Task: estimate the HSE06 result for RbCoBr2F [P21/m].
Answer: calculated least direct gap 4.22 eV

Q: What does HSE06 give for Tl₂Ru₂O₇ [Fd3̄m]?
A: The calculated least direct gap is 1.13 eV.

Q: What does HSE06 give for Sr₂Ir₃O₈ [C2/m]?
A: The calculated least direct gap is 1.52 eV.

Task: estimate the HSE06 result for AmVSi2O7 [C2].
Answer: calculated least direct gap 2.96 eV

Task: estimate the HSE06 result for Na₃Ba₂US₆ [C2/m].
Answer: calculated least direct gap 2.77 eV

Q: What does HSE06 give for Rb₂TiF₅ [Immm]?
A: The calculated least direct gap is 3.31 eV.

Task: estimate the HSE06 result for Fr₂YbF₆ [P6̄2m].
Answer: calculated least direct gap 0.59 eV

Task: estimate the HSE06 result for CsZn₂In₂F₇ [R32].
Answer: calculated least direct gap 2.97 eV and calculated band gap with spin-orbit coupling 2.23 eV

Task: estimate the HSE06 result for AgNiCrF₆ [P3̄1c].
Answer: calculated least direct gap 4.72 eV

Task: estimate the HSE06 result for Ac₂ClF₅ [Immm].
Answer: calculated least direct gap 7.44 eV, calculated band gap with spin-orbit coupling 7.42 eV and calculated least direct gap with spin-orbit coupling 7.42 eV

Q: What does r²SCAN give for Li₃OsO₄ [P2/c]?
A: The calculated least direct gap is 1.47 eV and the calculated band gap with spin-orbit coupling is 1.21 eV.

Q: What does HSE06 give for CaZnP [C2/m]?
A: The calculated least direct gap is 1.26 eV and the calculated band gap with spin-orbit coupling is 1.16 eV.